Computed values

| Crystal | Symmetry | Method | Magnetization M [μB per atom] |
|---|---|---|---|
| Sc$_2$V$_3$O$_8$ | C2/m | r2SCAN | 0.0 |